r²SCAN run on Sc3NSe in Cmcm finished: mean Bader basin volume V_Bader of Sc = 12.1 Å³, mean Bader basin volume V_Bader of N = 15.2 Å³, mean Bader basin volume V_Bader of Se = 28.2 Å³
r²SCAN shifted to the HSE06 gap run on Na2ZnCl4 in Pnma finished: direct optical absorption onset E_onset at 1 μm⁻¹ = 6.17 eV, calculated onset energy in excess of the band gap E_g = 0.03 eV, direct optical absorption onset E_onset at 10 μm⁻¹ = 6.70 eV, direct optical absorption coefficient α at λ = 589 nm = 0.00 per μm, ideal solar conversion efficiency of a 0.5 micron thick PV cell without phonon-assisted absorption = 0.0 %